r2SCAN meta-GGA run on AlCdSbTe (Pmn2_1) finished: density = 5.02 g/cm³, energy above competing phases = 9 meV/atom, cohesive energy = 2.78 eV/atom
r2SCAN+rVV10 run on CoSbTe (P2/m) finished: density = 8.25 g/cm³, energy above competing phases = 41 meV/atom, cohesive energy = 3.59 eV/atom, states at Fermi level = 0.22 per eV per atom [measured: CoSbTe (marcasite type, Pnnm): density 8.11 g/cm³ (298 K, X-ray density)]
r2SCAN+rVV10 run on Sn2BiYO7 (Imma) finished: density = 7.46 g/cm³, energy above competing phases = 6 meV/atom, cohesive energy = 5.38 eV/atom
r2SCAN+U run on quadruple perovskite strontium copper titanate finished: density = 5.34 g/cm³, energy above competing phases = 10 meV/atom
r2SCAN meta-GGA run on antiperovskite K3OI finished: density = 2.91 g/cm³, energy above competing phases = -2 meV/atom, cohesive energy = 2.75 eV/atom
r2SCAN+rVV10 run on Sn3BaS4 (P2_1/c) finished: density = 4.83 g/cm³, energy above competing phases = 62 meV/atom, cohesive energy = 4.09 eV/atom
r2SCAN meta-GGA run on Sn3Sr (R-3m) finished: density = 6.21 g/cm³, energy above competing phases = 63 meV/atom, cohesive energy = 3.28 eV/atom, states at Fermi level = 0.41 per eV per atom
r2SCAN meta-GGA run on KNbO8P2 (P2_1/c) finished: density = 2.97 g/cm³, energy above competing phases = 8 meV/atom, cohesive energy = 5.65 eV/atom
r2SCAN meta-GGA run on Al2Ag5Mg (Fmm2) finished: density = 7.62 g/cm³, energy above competing phases = 32 meV/atom, states at Fermi level = 0.26 per eV per atom
r2SCAN+rVV10 run on NaCl-type scandium arsenide finished: density = 4.90 g/cm³, energy above competing phases = -405 meV/atom, cohesive energy = 5.25 eV/atom, states at Fermi level = 0.11 per eV per atom [measured: cohesive energy 945 kJ/mol, or 4.9 eV per atom (heats of formation)]
r2SCAN meta-GGA run on NiHo2Si (P2_1/m) finished: density = 8.31 g/cm³, energy above competing phases = 30 meV/atom, states at Fermi level = 0.32 per eV per atom
r2SCAN meta-GGA run on Nb3Te4 (P6_3/m) finished: density = 7.07 g/cm³, energy above competing phases = -41 meV/atom, cohesive energy = 4.61 eV/atom, states at Fermi level = 0.48 per eV per atom
DFT (PBEsol) run on Er5Ni2In (I4/mcm) finished: density = 9.69 g/cm³, energy above competing phases = 32 meV/atom, states at Fermi level = 1.01 per eV per atom
r2SCAN meta-GGA run on L12 Pt3Y (Pm-3m) finished: density = 16.28 g/cm³, energy above competing phases = -60 meV/atom, cohesive energy = 6.35 eV/atom, states at Fermi level = 0.72 per eV per atom
r2SCAN meta-GGA run on NiTaB2 (Pnma) finished: density = 11.46 g/cm³, energy above competing phases = -49 meV/atom, cohesive energy = 6.92 eV/atom, states at Fermi level = 0.21 per eV per atom [measured: NiTaB2 (phase not stated): density 10.1 g/cm³]
r2SCAN meta-GGA run on In2Ti5C3 (R-3m) finished: density = 5.98 g/cm³, energy above competing phases = 0 meV/atom, cohesive energy = 5.95 eV/atom, states at Fermi level = 0.28 per eV per atom
r2SCAN meta-GGA run on LiSrCd4 (P-6m2) finished: density = 6.20 g/cm³, energy above competing phases = 15 meV/atom, cohesive energy = 1.57 eV/atom, states at Fermi level = 0.54 per eV per atom
r2SCAN meta-GGA run on MgB7 (Imma) finished: density = 2.64 g/cm³, energy above competing phases = -30 meV/atom, cohesive energy = 5.79 eV/atom [measured: density 2.59 g/cm³ (MgAlB14 type, powder)]
r2SCAN meta-GGA run on Ba4Ta2O9 (P63/m) finished: density = 6.59 g/cm³, cohesive energy = 6.54 eV/atom
r2SCAN meta-GGA run on Tl2PdF5 (P4/mmm) finished: density = 6.63 g/cm³, energy above competing phases = 47 meV/atom
r2SCAN meta-GGA run on RhLa2 (Pnma) finished: density = 7.41 g/cm³, energy above competing phases = 4 meV/atom, cohesive energy = 5.04 eV/atom, states at Fermi level = 0.80 per eV per atom
r2SCAN meta-GGA run on VHfO4 (P2/c) finished: density = 7.92 g/cm³, energy above competing phases = 25 meV/atom, cohesive energy = 6.93 eV/atom
r2SCAN+rVV10 run on InO (indium monoxide) (I4/mmm) finished: density = 6.02 g/cm³, energy above competing phases = 21 meV/atom, cohesive energy = 4.29 eV/atom
r2SCAN meta-GGA run on defect chalcopyrite cobalt thiogallate finished: density = 3.75 g/cm³, energy above competing phases = -17 meV/atom, cohesive energy = 3.92 eV/atom
r2SCAN+D4 run on α-lithium amide (I-4) finished: density = 1.24 g/cm³, energy above competing phases = -81 meV/atom [measured: density 1.178 g/cm³ (290.65 K)]
r2SCAN meta-GGA run on Au3Ho3Sb4 (I-43d) finished: density = 10.92 g/cm³, energy above competing phases = -46 meV/atom
r2SCAN meta-GGA run on Al5Pt3Ce2 (Cmc2_1) finished: density = 8.93 g/cm³, energy above competing phases = 37 meV/atom, cohesive energy = 5.32 eV/atom, states at Fermi level = 0.66 per eV per atom
DFT (PBEsol) run on AuHf (Pm-3m) finished: density = 16.45 g/cm³, energy above competing phases = 125 meV/atom, states at Fermi level = 1.21 per eV per atom
HSE06 hybrid DFT run on dysprosium gallium garnet (Dy3Ga5O12) finished: density = 7.39 g/cm³, energy above competing phases = -51 meV/atom [measured: density 7.25 g/cm³ (garnet)]
r2SCAN meta-GGA run on Zn6Cu16Si7 (Fm-3m) finished: density = 7.17 g/cm³, energy above competing phases = 83 meV/atom, cohesive energy = 3.58 eV/atom, states at Fermi level = 0.16 per eV per atom
r2SCAN meta-GGA run on Ni5SrP2 (C2/m) finished: density = 6.60 g/cm³, energy above competing phases = 70 meV/atom, cohesive energy = 4.53 eV/atom, states at Fermi level = 0.71 per eV per atom
r2SCAN meta-GGA run on Ca5YO6 (C2/m) finished: density = 3.88 g/cm³, energy above competing phases = 46 meV/atom, cohesive energy = 5.81 eV/atom, states at Fermi level = 0.16 per eV per atom